Calculated properties

[r2SCAN] ferroelectric orthorhombic HfO2, substitutional C on the O site (C_O), O site with Hf coordination number 3 and average bond distance 2.10 Å, supercell moment 0 μB for charge 0, 1 μB for charge -1, metastable atomic arrangement for charge -1: mass-weighted lattice relaxation ΔQ between the 0 and -1 charge states = 5.76 amu^½ Å, largest atomic displacement between the 0 and -1 charge states = 0.61 Å
[r2SCAN] 4H-SiC (P63mc), Al on Si's site next to interstitial F, on the hexagonal site of Si, net spin 0 μB at charge 0 and 1 μB at charge -1, in a metastable form at charge 0 (remark: one charge is never the lowest (negative U)): mass-weighted lattice relaxation ΔQ between the 0 and -1 charge states = 7.18 amu^½ Å, largest atomic displacement between the 0 and -1 charge states = 1.48 Å
[HSE06] α-Al2O3 (R-3c), bismuth replacing aluminum, net spin 0 μB at charge +2 and 1 μB at charge +1: mass-weighted lattice relaxation ΔQ between the +2 and +1 charge states = 2.59 amu^½ Å, largest atomic displacement between the +2 and +1 charge states = 0.15 Å